Calculated properties

- MgGa2Te2Se2 [C2, #5]: rev-vdW-DF2 (remark: doubtful: it includes the strain energy of another functional's geometry) excess enthalpy over a mechanical mixture of I-4 MgGa2Te4 and I-4 MgGa2Se4 10.85 meV atom⁻¹